When BaSrIrBiO6 (P1) is calculated with GGA-PBEsol, the energy of mixing from Ba2IrBiO6 and Sr2IrBiO6 in the P-1 structure is 7.583 meV/atom, the Poisson's ratio (Hill average) is 0.365, the longitudinal speed of sound in a polycrystal is 4.681 km/s, the transverse speed of sound in a polycrystal is 2.158 km/s and the elastic Debye temperature is 296.2 K.